When NiAs-type aluminum phosphide is calculated with r²SCAN (remark: doubtful), the density of states within about 0.4 eV of the Fermi level is 0.175 states/eV per atom.